Calculated properties

Calculations on the (11-20) surface of Li5NCl2 (space group R-3m) (9.0 Å film) with DFT-r2SCAN yield a surface energy per unit area of 0.54 J/m2. Calculations on Co3Fe2(001) surface (space group I4/mmm) (thickness t = 7.1 Å) with MACE-MPA-0 (machine-learned potential) yield a surface energy per unit area of 2.50 J/m2. With DFT-PBEsol, we obtain for the (010) surface of Ga5AsSb4 (space group Cm) (4.3 Å film) a surface energy per unit area of 0.47 J/m2. Calculations on C16 FeZr2(101) surface (thickness t = 6.3 Å) with DFT-r2SCAN yield a surface energy per unit area of 1.94 J/m2. Calculations on ordered W0.2Mo0.8(100) surface (space group C2/m) (thickness t = 12.9 Å) with MACE-MPA-0 (machine-learned potential) yield a surface energy per unit area of 3.15 J/m2. With SevenNet-l3i5+D3(BJ) (machine-learned potential), we obtain for a (001)-oriented surface of scandium aluminate (ScAlO3) (space group C2/m) (thickness t = 17.3 Å) a surface energy per unit area of 1.88 J/m2. With PET-OMAD-S (machine-learned potential), we obtain for ordered In0.25Al0.75N(010) surface (space group Cm) (thickness t = 4.8 Å) a surface energy per unit area of 1.99 J/m2. Calculations on a (111)-oriented surface of vacancy-ordered double perovskite cesium hexachlorotungstate(IV) (thickness t = 18.3 Å) with DFT-r2SCAN (remark: doubtful: it includes the strain energy of another functional's geometry) yield a surface energy per unit area of 0.09 J/m2. With DFT-PBEsol, we obtain for a (111)-oriented surface of diruthenium phosphide (Ru2P) (space group Fm-3m) (thickness t = 12.7 Å) a surface energy per unit area of 2.08 J/m2. With DFT (LDA), we obtain for rutile tin dioxide(110) surface (thickness t = 10.1 Å) a surface energy per unit area of 1.41 J/m2. With DFT-r2SCAN, we obtain for the (010) surface of CaBAs (space group C2/m) (3.6 Å film) (remark: doubtful: the cells may differ in a second way, such as a distortion that only some of them made, so their differences needn't come from the stated change) a surface energy per unit area of 0.36 J/m2. Calculations on ordered Sc0.5Ga0.5N(11-20) surface (space group P3m1) (thickness t = 5.1 Å) with PET-OMat-S (machine-learned potential) yield a surface energy per unit area of 1.43 J/m2. Experiment gives Si3N4 (phase not stated) a mean surface energy of 1.8 J/m² (clean powder). With PET-OMAD-S+D3(BJ) (machine-learned potential), we obtain for the (0001) surface of β-Si3N4 (space group P63/m) (5.8 Å film) a surface energy per unit area of 3.12 J/m2. Calculations on the (11-20) surface of Pb4SnSe5 (space group R-3m) (4.3 Å film) with PET-OMAD-S (machine-learned potential) yield a surface energy per unit area of 0.26 J/m2. With DFT-PBEsol, we obtain for B2 HgLa(110) surface (thickness t = 13.8 Å) (remark: doubtful: it includes the strain energy of another functional's geometry) a surface energy per unit area of 0.79 J/m2. Calculations on MgS2(11-20) surface (space group R-3m) (thickness t = 4.0 Å) with DFT-PBE yield a surface energy per unit area of 0.43 J/m2. Calculations on the (110) surface of Fe5Co4Ni (space group P4/mmm) (4.0 Å film) with DFT-PBEsol yield a surface energy per unit area of 2.48 J/m2. Calculations on the (001) surface of AuAg3 (space group C2/m) (14.7 Å film) with DFT-PBE (remark: doubtful: it includes the strain energy of another functional's geometry) yield a surface energy per unit area of 0.83 J/m2. With DFT-PBE, we obtain for a (010)-oriented surface of cobalt aluminide (CoAl) (space group C2/m) (thickness t = 3.9 Å) a surface energy per unit area of 1.96 J/m2. Experimentally, TiO2 (rutile, P42/mnm) has a mean surface energy of 2.2 J/m² (calorimetry). Calculations on a (100)-oriented surface of titanium dioxide(B) (space group C2/m) (thickness t = 17.6 Å) with vdW-DF-cx yield a surface energy per unit area of 0.98 J/m2. With PET-OMat-S (machine-learned potential), we obtain for the (001) surface of CaC2 (space group I4/mmm) (9.5 Å film) a surface energy per unit area of 0.65 J/m2. With DFT (LDA), we obtain for Ti2Ni(111) surface (space group Fm-3m) (thickness t = 16.7 Å) (remark: doubtful: it includes the strain energy of another functional's geometry) a surface energy per unit area of 1.72 J/m2. With r2SCAN+D3(BJ), we obtain for Al2GaPAs2(11-20) surface (space group P3m1) (thickness t = 4.0 Å) (remark: doubtful: it includes the strain energy of another functional's geometry) a surface energy per unit area of 0.81 J/m2. Calculations on B2 CuPd(110) surface (space group Pm-3m) (thickness t = 6.4 Å) with MACE-MPA-0 (machine-learned potential) yield a surface energy per unit area of 1.33 J/m2. With PET-MAD-S 1.6 (machine-learned potential), we obtain for GaCuSSe(11-20) surface (space group P3m1) (thickness t = 3.9 Å) a surface energy per unit area of 0.21 J/m2. With MACE-MPA-0 (machine-learned potential), we obtain for B3 aluminum phosphide(110) surface (thickness t = 7.7 Å) a surface energy per unit area of 0.83 J/m2. With DFT-PBE, we obtain for AlCuNi(110) surface (space group Imm2) (thickness t = 10.5 Å) a surface energy per unit area of 1.36 J/m2. Calculations on CoLaSi(100) surface (space group P4/nmm) (thickness t = 4.0 Å) with DFT-PBEsol yield a surface energy per unit area of 1.36 J/m2. With PBE+D4, we obtain for CuAl(001) surface (space group Pmmn) (thickness t = 10.3 Å) (remark: doubtful: it includes the strain energy of another functional's geometry) a surface energy per unit area of 1.81 J/m2. With DFT-r2SCAN, we obtain for VLiO2(11-20) surface (space group R-3m) (thickness t = 4.1 Å) (remark: doubtful: it includes the strain energy of another functional's geometry) a surface energy per unit area of 1.53 J/m2. With DFT (LDA), we obtain for ordered Ga0.25Al0.75As(010) surface (space group Cm) (thickness t = 9.9 Å) a surface energy per unit area of 0.80 J/m2. Measurements on Co (Fm-3m) find a mean surface energy of 1.95 J/m² (solid at melting point). With DFT-PBE, we obtain for beta-cobalt(110) surface (thickness t = 3.7 Å) (remark: doubtful: it includes the strain energy of another functional's geometry) a surface energy per unit area of 2.50 J/m2.